DFT results

1. CsFeGaF6 in P312: HISS net magnetic moment μ 0.44 μ_B/atom
2. Hf3TiS5Se3, isolated sheet: HSE CBM depth below vacuum 5.16 eV
3. ZrPd4Al3 in R-3m, #166: PET-OMat-S (machine-learned potential) formation energy per atom -0.82 eV atom⁻¹
4. Hf2NbMn8Al in P3m1, #156, scandium substitutional on hafnium (ScHf) (next to 3 Al, 12 Mn and 1 Nb), 1 in 6: PBEsol+DMFT maximum long-time d-shell magnetic moment in the paramagnetic phase 0.736 μ_B, instantaneous d-shell moment (maximum over sites) 2.152 μ_B
5. Hf2Zr2Al3 in P6/mmm, #191, tantalum substitutional on zirconium (TaZr), 1 in 12: WC DOS near EF (about ±0.4 eV) 0.588 states/eV per atom
6. MgCdSSe in P4/mmm, #123: r²SCAN theoretical VBM–CBM gap 0.17 eV
7. Sc3InSi4O14 in R-3m, #166: rSCAN direction-averaged hole mass mh (harmonic mean) 1.296 m0
8. La6IrCo in R-3, #148, nickel substitutional on cobalt (NiCo), 1 in 4: GGA-PBEsol substitutional energy -0.08 eV
9. dimagnesium silicate (Mg2SiO4) in Fd-3m, #227, platinum substitutional on silicon (PtSi), 1 in 8: r²SCAN+rVV10 total magnetic moment per cell 2 μ_B, max. atomic spin moment ms 0.960 μ_B
10. iron disilicide (FeSi2) in Cmce, #64, palladium substitutional on silicon (PdSi) (site 2 of 2), 1 in 16: HSE substitutional energy 2.40 eV
11. BaSr2Zr2PbO9 in P3m1, #156: HSE formation energy per atom -2.86 eV atom⁻¹
12. Sr2In3 in C2/m, #12, cadmium substitutional on indium (CdIn) (9-fold site), 1 in 18: HSE DOS near EF (about ±0.4 eV) 0.601 states/eV per atom
13. Hf2V3Fe (10-10) surface in P63/mmc, #194, 4.4 Å film: HSEsol theoretical VBM–CBM gap 0.00 eV
14. Cu3Au-type PdCu3, germanium substitutional on copper (GeCu), 1 in 24: r²SCAN substitutional energy -0.71 eV
15. tetragonal AISe (110) surface, 4.3 Å film: GGA-PBEsol CBM depth below vacuum 4.04 eV
16. NbWMo2C2 (001) surface in P21, #4, 18.2 Å film: optB88-vdW DOS near EF (about ±0.2 eV) 0.621 states/eV per atom
17. In5GaTeSe5, neutral Te-on-Se antisite (site 2 of 5) in a sheet, 36-atom cell: r²SCAN CBM depth below vacuum 4.10 eV
18. Rb2NbBr2I4 in C2/m: GGA-PBEsol formation energy per atom -1.23 eV atom⁻¹
19. Sc3Ni8In in R3m, #160, neutral nickel on the scandium site (NiSc) (next to 12 Ni and 4 Sc), 36-atom cell: r²SCAN (remark: doubtful: the average over energy may be far from the value at the Fermi level itself, and can even change the other way) DOS near EF (about ±0.4 eV) 0.809 states/eV per atom
20. La3IrPd2Sn3 (10-10) surface in P-62m, #189, 19.6 Å film: HSE work function Φ 2.60 eV
21. KLiCrO4 in I-4, (100) surface, 5.5 Å film: r²SCAN CBM depth below vacuum 2.59 eV
22. Ti3Zn2N in P4132, #213, neutral hydrogen at an interstitial site (H_i), 24-atom cell: r²SCAN largest atomic shift in the host crystal 0.142 Å
23. TiRu2Ni2Al3 in Amm2, #38, cobalt substitutional on ruthenium (CoRu), 25% Co: r²SCAN DOS near EF (about ±0.4 eV) 0.466 states/eV per atom
24. vanadium(III) nitride (VN) in I41md, #109, (110) surface plane, 6.6 Å film: HSE theoretical Eg^dir 0.875 eV
25. HgZn3S4 in Pm, neutral S vacancy (site 4 of 4), 32-atom cell, from the pure elements: GGA-PBEsol E_form 1.41 eV
26. PdAu3 (0001) surface in P63/mmc, #194, 9.4 Å film: PBEsol+DMFT maximum long-time d-shell magnetic moment in the paramagnetic phase 0.022 μ_B, instantaneous d-shell moment (maximum over sites) 0.612 μ_B, quasi-particle mass in units of the bare band mass 1.015
27. tin(IV) oxide (SnO2) in P6222, #180: r²SCAN formation energy per atom -1.39 eV atom⁻¹ [measured: SnO2 (rutile, P42/mnm): formation enthalpy -138.8 kcal/mol]
28. FrK2F3 in P-3m1, #164, chlorine substitutional on fluorine (ClF) (next to 6 K), 3.7% Cl: r²SCAN+SOC theoretical widest gap in the density of states around EF 5.664 eV, theoretical electronic gap between occupied and empty levels 5.664 eV
29. CaBiS2Cl (100) surface in C2/m, #12, 13.2 Å film: HSE CBM depth below vacuum 3.89 eV
30. Ba2PtZn3Ga4 in P-4m2, #115: r²SCAN DOS near EF (about ±0.4 eV) 0.459 states/eV per atom
31. PtPd8Zn2 in C2/m, #12: mBEEF (remark: doubtful: it includes the strain energy of another functional's geometry) formation energy per atom -0.26 eV atom⁻¹
32. WFePd6 in P4/mmm, Ni substituting for Fe, 1 in 4: r²SCAN+rVV10 substitutional energy 0.06 eV